{"compound": "the aqueous oxidation of the Si-Si bond of Si(OH)2-Si on an edge of a ten-atom cage cut from silicon and capped with H, as on a (100) face (a cluster model of silicon) by ClO⁻", "system": "3 further explicit waters, etchant at 1 mol/L, an alternative to the lowest path found, multistep oxidation", "method": "LC-ωPBE-D3(BJ)/SMD//B3LYP-D4", "remark": "this method missed its lab check; only the oxidant's O transfer was searched, and its Cl transfer may be much faster", "Gibbs energy barrier at 25 °C (largest rise from the reactants or any minimum reached first) [kJ/mol]": 62.0}